Task: estimate the DFT (r2SCAN) result for Nb₄GaC₃ (P6₃/mmc).
Answer: elongation of the equilibrium shape 1.1, flatness of the equilibrium shape 1, share of the equilibrium shape on its main form of face 37 %, mean surface energy of the equilibrium shape 2.37 J/m², formation energy of a 5 nm particle -0.416 eV per atom and sphericity of the equilibrium shape 0.94

Task: estimate the DFT (r2SCAN) result for Hf₂Ga (I4/mcm).
Answer: elongation of the equilibrium shape 1, flatness of the equilibrium shape 1.05, mean surface energy of the equilibrium shape 1.98 J/m², formation energy of a 5 nm particle -0.165 eV per atom and sphericity of the equilibrium shape 0.97

Q: What does DFT (r2SCAN) give for Ruddlesden-Popper Sr₃Fe₂O₇?
A: The elongation of the equilibrium shape is 1, the flatness of the equilibrium shape is 1.53, the share of the equilibrium shape on its main form of face is 44 %, the mean surface energy of the equilibrium shape is 0.906 J/m², the formation energy of a 5 nm particle is -2.331 eV per atom and the sphericity of the equilibrium shape is 0.85.

Task: estimate the DFT (r2SCAN) result for Y₄NS₃ (I4/mmm).
Answer: elongation of the equilibrium shape 1.07, flatness of the equilibrium shape 1, share of the equilibrium shape on its main form of face 63 %, mean surface energy of the equilibrium shape 0.69 J/m², formation energy of a 5 nm particle -1.965 eV per atom and sphericity of the equilibrium shape 0.82

Task: estimate the DFT (r2SCAN) result for TiTaTc2 (Fm-3m).
Answer: elongation of the equilibrium shape 1, flatness of the equilibrium shape 1, share of the equilibrium shape on its main form of face 47 %, mean surface energy of the equilibrium shape 3.077 J/m², formation energy of a 5 nm particle -0.223 eV per atom and sphericity of the equilibrium shape 0.97

Task: estimate the r2SCAN+D4 result for ikunolite (Bi4S3) (R-3m).
Answer: elongation of the equilibrium shape 1, flatness of the equilibrium shape 2.62, share of the equilibrium shape on its main form of face 57 %, mean surface energy of the equilibrium shape 0.29 J/m², formation energy of a 5 nm particle -0.200 eV per atom and sphericity of the equilibrium shape 0.78

Task: estimate the DFT (r2SCAN) result for CoRu₆Ga (P4/mmm).
Answer: elongation of the equilibrium shape 1, flatness of the equilibrium shape 1.039, mean surface energy of the equilibrium shape 2.17 J/m² and formation energy of a 5 nm particle 0.353 eV per atom

Task: estimate the DFT (r2SCAN) result for Si₃C (P-4m2).
Answer: elongation of the equilibrium shape 1.03, flatness of the equilibrium shape 1, share of the equilibrium shape on its main form of face 95 %, mean surface energy of the equilibrium shape 0.78 J/m², formation energy of a 5 nm particle 0.361 eV per atom and sphericity of the equilibrium shape 0.87